First-principles data

With PBEsol, we obtain for Ga2AlBP4 (space group Amm2) (-1.5% uniaxial strain along [010]) (remark: doubtful) an average high-frequency dielectric constant of 10.51 and a polarization-averaged long-wavelength refractive index of 3.241.
Calculations on Al$_3$Ir$_3$TiHf$_2$Mg$_3$ (space group Imm2) with MACE-MPA-0 (machine-learned potential) yield an atomic volume of 16.2 A^3/atom.
With LDA, we obtain for GaCuPt$_2$ (space group Pmmm) (remark: doubtful: it includes the strain energy of another functional's geometry) a formation energy per atom of -0.45 eV/atom.
Calculations on ScTlF$_6$ (space group R$\bar{3}$) (at 20 GPa) with HISS yield a lowest q = 0 optical phonon frequency ν$_{opt}$ (minus sign if imaginary) of -39.64 cm-1.
With HISS, we obtain for BaScSiF (space group P4/nmm) (+1.5% biaxial strain in the (100) plane) an atomic volume of 25.6 A^3/atom.
With r²SCAN+rVV10+SOC, we obtain for trigonal ReNb2S2Se4 (space group P3m1) a DOS within ~0.2 eV of E$_F$ of 0.618 states/eV per atom, a largest local spin magnetic moment μ$_{spin}$ of 0.837 μB and a maximum absolute site-resolved orbital moment m$_{orb}$ of 0.239 μB.
With r²SCAN, we obtain for pyrite-type MgF$_2$ (at 8 GPa) a unit-cell parameter a of 4.823 Å, a ρ of 3.689 g/cm³, an average nearest-neighbor distance ⟨d$_{NN}$⟩ of 1.970 Å, a shortest Mg–neighbor distance in the first coordination shell of 1.970 Å, a longest center-to-vertex distance in the Mg coordination polyhedron of 1.970 Å and a ΔV/V$_0$ of -5.688 %. Measurements on MgF2 (sellaite, P42/mnm) at ambient pressure find a density of 3.15 g/cm³ (specific gravity).
With PET-MAD-S 1.6 (machine-learned potential), we obtain for CV$_2$ (space group P$\bar{3}$m1) (under uniaxial strain of +2.4% in the [11$\bar{2}$0] direction, other dimensions fixed) a strain energy E$_s$ of 8.147 meV/atom and a σ (uniaxial, tension positive) of 10.05 GPa.
With HSE06+D3(BJ), we obtain for NbSeS$_4$ (space group C2/c) an atomic volume of 21.3 A^3/atom.
With r²SCAN, we obtain for BiCuO4 (space group Cmmm) (+1% biaxial strain in the (001) plane) a unit-cell parameter a of 6.580 Å, a length of lattice vector b of 6.600 Å, a unit-cell parameter c of 3.260 Å, a ρ of 7.894 g/cm³, an average nearest-neighbor distance ⟨d$_{NN}$⟩ of 1.978 Å and a shortest O–neighbor distance in the first coordination shell of 1.906 Å.
Calculations on vacancy-ordered double perovskite ZrCs$_2$I$_6$ with r²SCAN yield an atomic volume of 45.9 A^3/atom.
With rVV10, we obtain for WNbS$_3$Se (space group P3m1) a lowest q = 0 optical phonon frequency ν$_{opt}$ (minus sign if imaginary) of 21.63 cm-1.
Calculations on Be$_2$Si$_2$P$_3$Sb (space group C2) with HSE06 yield a mean Si–neighbor distance (4 nearest neighbors) of 2.334 Å.
With PBEsol, we obtain for AlAg$_2$BTe$_3$Se (space group P1) a formation energy per atom of -0.10 eV/atom.
Calculations on CuCd$_4$ (space group I4/mmm) with r²SCAN yield a DOS within ~0.2 eV of E$_F$ of 0.330 states/eV per atom.
With PBEsol, we obtain for ZnPdPtSc (space group I$\bar{4}$m2) a resistivity ρ at 300 K of 8.9 uOhm cm.
With MS2, we obtain for In$_5$AgS$_4$Se$_4$ (space group P$\bar{4}$2m) (remark: doubtful: it includes the strain energy of another functional's geometry) a formation energy per atom of -0.53 eV/atom.
Calculations on rhombohedral Ge4SSeTe2 (space group R3m) with HSE12s yield a theoretical VBM–CBM gap of 0.49 eV.
With r²SCAN, we obtain for Pt$_2$ScSi$_2$ (space group I4/mmm) (at the lattice parameters of ScNi$_2$Si$_2$) a lowest q = 0 optical phonon frequency ν$_{opt}$ (minus sign if imaginary) of 89.03 cm-1.
With HSE06, we obtain for ordered PbS$_{0.8}$Se$_{0.2}$ (space group C2/m) (at the lattice parameters of Ca$_5$S$_4$Se) a theoretical VBM–CBM gap of 0.20 eV.
With v2-sregTM, we obtain for Ga$_2$Ti$_4$VTa (space group I4/mmm) a magnetic moment per atom of 0.24 Bohr magnetons per atom.
Calculations on CdPbAs2 (space group I-42d) with PBEsol (remark: without LO-TO splitting) yield a highest Γ-point phonon frequency of 199 cm-1.
Calculations on Al$_9$Sc$_2$Zr (space group P$\bar{3}$m1) with r²SCAN yield an atomic volume of 17.0 A^3/atom.
With LMBJ, we obtain for WLaBaKO$_6$ (space group F$\bar{4}$3m) a theoretical VBM–CBM gap of 3.89 eV.
Calculations on MgSe (space group P4$_2$/mnm) (ε$_{biax}$ = +0.8% in the (100) plane) with PBEsol+D4 yield an ε$_s$ of 7.3.
Calculations on Mg$_4$Na$_2$Cs$_2$SbAs$_3$ (space group I4mm) (ε$_{biax}$ = -3.6% in the (001) plane) with LAK yield a theoretical E$_g$^dir of 1.332 eV.
Calculations on beta-V$_2$O$_5$ (space group P2$_1$/m) (biaxially strained by +2.4% in the (001) plane, cell otherwise fixed) with SCAN+rVV10 (remark: doubtful: the cell isn't fully relaxed) yield a theoretical VBM–CBM gap of 1.61 eV. As measured, unstrained V2O5 (Pmmn) has a band gap of 2.1 eV.
Calculations on ordered Ge$_{0.25}$Si$_{0.75}$O$_2$ (space group Pmmm) with mBJ yield a theoretical VBM–CBM gap of 5.70 eV.
Calculations on Pt (space group Cmcm) with MS2 yield a DOS within ~0.2 eV of E$_F$ of 1.538 states/eV per atom and an average v$_F$ of 4.447 10⁵ m/s.
With PET-OMAD-S+D3(BJ) (machine-learned potential), we obtain for Hg2Cd2Se3Te (space group Pm) (+1.5% biaxial strain in the (100) plane) (remark: without LO-TO splitting) a highest Γ-point phonon frequency of 193 cm-1.
With v2-sregTM, we obtain for ZrMoSeTe3 (space group P3m1) a DOS within ~0.2 eV of E$_F$ of 0.279 states/eV per atom.
With PET-OMAD-S (machine-learned potential), we obtain for ordered AlAs$_{0.25}$P$_{0.75}$ (space group P3m1) an elastic stiffness coefficient c$_{44}$ of 32.68 GPa, a Hill-averaged Poisson ratio of 0.290, a calculated Vickers hardness (empirical relation) of 5.910 GPa, a polycrystalline longitudinal elastic wave velocity v$_l$ of 6.974 km s⁻¹, a speed of sound (shear waves, polycrystal) of 3.794 km s⁻¹ and a Θ$_D$ (elastic) of 456.4 K.